Computed values

| compound | symmetry | case | method | calculated band gap [eV] |
|---|---|---|---|---|
| Y3GaO | Cmcm | - | WC | 0.00 |
| LiCaAs | P4/nmm | (100) surface, 10.5 Å film | HISS | 1.53 |
| SbAlO₃ | R3m | - | HSE06 | 4.29 |
| Y₂ZnSn | P2₁/m | (0 1 0) facet, slab thickness = 6.3 Å | r²SCAN | 0.00 |